DFT results

sodium triborate in P21, no spin by r2SCAN+rVV10 -> theoretical density 2.65 g/cm^3, cohesive energy 6.37 eV atom⁻¹; vs experiment: (Na2O)0.25(B2O3)0.75 (alloy, amorphous): density = 2.266 g/cm³ (annealed glass, batch composition, Archimedes in kerosene)
Rb3Co3F14 in P-1 by r2SCAN+U -> theoretical density 3.87 g/cm^3, ΔE vs. competing phases 9 meV per atom
Ba2ThTe4 in Cmmm by r2SCAN+rVV10 -> theoretical density 5.18 g/cm^3, ΔE vs. competing phases 70 meV per atom, cohesive energy 4.74 eV atom⁻¹
rhombohedral perovskite BiAlO3 by optB86b-vdW -> theoretical density 8.46 g/cm^3, ΔE vs. competing phases 17 meV per atom; vs experiment: density = 8.201 g/cm³ (perovskite, from unit-cell volume)
half-Heusler TiIrSn by DFT (r2SCAN) -> theoretical density 10.14 g/cm^3, ΔE vs. competing phases 59 meV per atom, cohesive energy 5.69 eV atom⁻¹, density of states at the Fermi level 0.86 per eV per atom
CaIr4Ga4 in P4/mmm by DFT (r2SCAN) -> theoretical density 12.45 g/cm^3, ΔE vs. competing phases 30 meV per atom, cohesive energy 5.22 eV atom⁻¹, density of states at the Fermi level 0.27 per eV per atom
ordered Ba1.5Sr0.5SnO4 in Amm2 by DFT (r2SCAN) -> theoretical density 6.39 g/cm^3, ΔE vs. competing phases 10 meV per atom, cohesive energy 5.26 eV atom⁻¹
KMgInSb2 in P3m1 by r2SCAN+rVV10 -> theoretical density 4.31 g/cm^3, ΔE vs. competing phases 1 meV per atom, cohesive energy 2.72 eV atom⁻¹
Rb2Na9LiO6 in P-4m2 by DFT (r2SCAN) -> theoretical density 3.01 g/cm^3, ΔE vs. competing phases 35 meV per atom, cohesive energy 2.98 eV atom⁻¹
Na2LuBiS4 in P2/m by r2SCAN+rVV10 -> theoretical density 5.17 g/cm^3, ΔE vs. competing phases 6 meV per atom, cohesive energy 4.20 eV atom⁻¹
Cr4ZnSb4Te in P3m1 by DFT (r2SCAN) -> theoretical density 6.56 g/cm^3, ΔE vs. competing phases 33 meV per atom, cohesive energy 2.99 eV atom⁻¹, density of states at the Fermi level 0.37 per eV per atom
CsBiS2 in R-3m by DFT (r2SCAN) -> theoretical density 5.49 g/cm^3, ΔE vs. competing phases -19 meV per atom, cohesive energy 3.12 eV atom⁻¹